Computed values

compound  space group  system  method  result
Li2KSbS4  I-42m  -  HSE  computed smallest valence-to-conduction band separation at the same k-point 3.24 eV
FeV2Si  Ama2  (101)-oriented surface  r²SCAN  γ_surf 2.5 J/m²